First-principles data

Compound & Space group & Theory & Volume [Å³ per atom] \\
\hline
N8 Ti3 Y5 & No. 166 & r2SCAN & 12.4 \\